{"compound": "Rb2MgHF3(100) slab", "space_group": "#71", "system": "d_slab = 8.1 Å", "method": "HISS+SOC", "calculated electronic band gap [eV]": 4.93}
{"compound": "SrCaAg2(110) slab", "space_group": "#123", "system": "d_slab = 5.3 Å", "method": "PET-MAD-S 1.6 (machine-learned potential)", "surface formation energy [J m-2]": 0.57}
{"compound": "Co2Ni", "space_group": "I41/amd", "system": "(001) surface, 15.5 Å film", "method": "MEAM (force field)", "surface formation energy [J m-2]": 1.95}
{"compound": "W2S3Te", "space_group": "P2/m", "method": "HSE06+D3", "mean interlayer distance [Å]": 6.578}
{"compound": "RbMnP", "space_group": "P4/nmm", "system": "neutral P vacancy, 24-atom cell", "method": "LDA", "remark": "doubtful: the run may have ended in a false, metastable or unconverged electronic or spin state", "DOS within ~0.4 eV of EF [states/eV per atom]": 0.748, "spin polarization P close to the Fermi level [%]": -35.76, "net μ_spin per cell [μ_B]": 16.42, "largest on-site spin moment [μ_B]": 2.774}
{"compound": "IrPTe", "space_group": "#61", "system": "As_{P}, 1-in-8 replacement", "method": "LDA", "calculated largest gap near EF [eV]": 0.822, "calculated E_gap (HOMO-LUMO) [eV]": 0.822}
{"compound": "Pd6Au2Ag", "space_group": "#12", "method": "optB88-vdW", "DOS within ~0.4 eV of EF [states/eV per atom]": 1.251}
{"compound": "Cd4ZnS4Se(010) slab", "space_group": "#44", "system": "d_slab = 8.1 Å", "method": "Stillinger-Weber (force field)", "surface formation energy [J m-2]": 0.92}
{"compound": "Te4O9", "space_group": "#148", "system": "Sn_{Te} (4-fold site), 1-in-8 replacement", "method": "r2SCAN+rVV10", "remark": "doubtful: two programs disagree under rev-vdW-DF2", "c lattice constant [Å]": 14.46}
{"compound": "IrSiTe(100) slab", "space_group": "#14", "system": "d_slab = 5.8 Å", "method": "PBEsol", "surface formation energy [J m-2]": 0.96}
{"compound": "Sb2Se2Te", "space_group": "#160", "system": "Ge_{Se} (6-fold site), 1-in-14 replacement", "method": "HSE06+D3(BJ)", "calculated largest gap near EF [eV]": 0.541, "calculated E_gap (HOMO-LUMO) [eV]": 0.000}
{"compound": "Cr2GaC MAX phase", "system": "O_{C}, 1-in-8 replacement", "method": "PBEsol", "energy of substitution [eV]": -0.92}